DFT results

compound	space group	method	remark	energy of mixing from CaF2 and ZnF2 in the Fm-3m structure [meV/atom]
CaF4Zn	P4/mmm, no. 123	rSCAN	doubtful: it includes the strain energy of another functional's geometry	42.01